Calculated properties

## Pt3Se4S2 in R3
PBEsol results
formation enthalpy: -0.4 eV per atom